| compound | system | method | remark | result |
|---|---|---|---|---|
| gaseous TaF | - | PBE0-D3(BJ) | spin-orbit coupling is treated only roughly | central-atom-to-ligand Ta-F distance 1.802 Å; q_IAO of the central Ta 0.39 e; Q_Bader of the central Ta 0.66 e |
| TS for the homogeneous vapor-phase exchange of ligands that converts TaF5 and Al(CH3)3 into Ta(CH3)F4 and Al(CH3)2F | step 2 of 2 on the singlet surface | ωB97X-D3(BJ) | - | Ta–F separation for the bond that undergoes scission in the reaction 2.20 Å; Mayer bond order of the reaction's scissile Ta–F bond 0.33; Al–C separation for the bond that undergoes scission in the reaction 2.89 Å; Mayer bond order of the reaction's scissile Al–C bond 0.09; Ta–C distance (bond formed in the reaction) 2.20 Å; Mayer bond order of the Ta–C bond formed in the reaction 1.00 |
| pre-reaction complex for the gas-phase abstraction reaction TaF5 + SiH3 → TaF4 + SiH3F | 2S+1 = 2 | ωB97X-D3(BJ) | - | Ta–F separation for the bond that undergoes scission in the reaction 1.88 Å; Mayer bond order of the reaction's scissile Ta–F bond 1.01; Si–F distance (bond formed in the reaction) 3.13 Å; Mayer bond order of the Si–F bond formed in the reaction 0.00 |
| the gas-phase protolysis TaF5 + HCOOH → Ta(HCOO)F4 + HF | - | ωB97X-D3(BJ) | - | reacting Ta-F bond length in reactant 1 1.85 Å; MBO of the reacting Ta–F bond in reactant 1 1.07; Hirshfeld atomic charge on tantalum in reactant 1 1.04 e; d(H–O) of the reacting bond in the second reactant 0.97 Å; second-reactant Mayer bond order for the H–O bond that undergoes reaction 0.95 |
| TaF5 + SiCl2 → Ta(SiCl2F)F4 (insertion, gas phase) | - | ωB97X-D3(BJ) | - | reacting Ta-F bond length in reactant 1 1.85 Å; MBO of the reacting Ta–F bond in reactant 1 1.07; Hirshfeld atomic charge on tantalum in reactant 1 1.04 e |
| TS for the homogeneous vapor-phase exchange of ligands that converts TaF5 and SiCl4 into TaClF4 and SiCl3F | singlet pathway | ωB97X-D3(BJ) | - | breaking Ta–F bond length 2.11 Å; order of the breaking tantalum-fluorine bond from Mayer analysis 0.41; breaking Si–Cl bond length 2.38 Å; order of the breaking silicon-chlorine bond from Mayer analysis 0.61; Ta···Cl separation in the nascent bond 2.48 Å; forming-bond Ta-Cl Mayer BO 0.63 |
| the gas-phase ligand exchange TaF5 + SiCl4 → TaClF4 + SiCl3F | - | ωB97X-D3(BJ) | - | reacting Ta-F bond length in reactant 1 1.85 Å; MBO of the reacting Ta–F bond in reactant 1 1.07; Hirshfeld atomic charge on tantalum in reactant 1 1.04 e; d(Si–Cl) of the reacting bond in the second reactant 2.02 Å; second-reactant Mayer bond order for the Si–Cl bond that undergoes reaction 1.25; Hirshfeld charge of the silicon atom in the second reactant 0.34 e |
| intermediate in the gas-phase formation of TaHF4 and AlH2F from TaF5 and AlH3 via ligand exchange | in the singlet state, with the new bonds and those yet to be cleaved | ωB97X-D3(BJ) | - | Ta–F separation for the bond that undergoes scission in the reaction 2.08 Å; Mayer bond order of the reaction's scissile Ta–F bond 0.46; Al–H separation for the bond that undergoes scission in the reaction 1.74 Å; Mayer bond order of the reaction's scissile Al–H bond 0.41; Ta–H distance (bond formed in the reaction) 1.94 Å; Mayer bond order of the Ta–H bond formed in the reaction 0.52 |
| gaseous TaF⁺ | quartet, cation of: tantalum monofluoride | ωB97X-D3(BJ) | - | Ta–F separation 1.780 Å |